First-principles data

GGA-PBE gives orthorhombic Sr2OI2 (No. 72) ((100)-plane biaxial strain: +0.5%) a theoretical band gap E_g of 3.27 eV.

GGA-PBE gives rhombohedral ordered Hf0.25Zr0.75O2 (No. 166) (5 GPa) a theoretical band gap E_g of 3.42 eV.